First-principles data

We ran r2SCAN+rVV10 on O diffusion in bulk Rh (remark: the same calculation in r2SCAN missed its lab check) and found that its activation energy for diffusion (including any defect formation energy) is 1.55 eV.